{"compound": "hydroxylated monoclinic HfO2(-111), with 2.3 terminal OH and 2.3 bridging OH per nm²", "system": "Cl atom (bonded to Sn, and to Hf of the surface; Cl-Sn 2.37 Å, Cl-surface Hf 2.92 Å) of intact adsorbed SnCl4, coverage 0.76 per nm²", "method": "HSE06 ΔSCF on r2SCAN+rVV10 geometries", "remark": "not checked against measurements; a bond of the surface opens", "core-level Cl 2p3/2 binding-energy shift (relative to Cl bonded to Sn in gaseous SnCl4) [eV]": -1.58}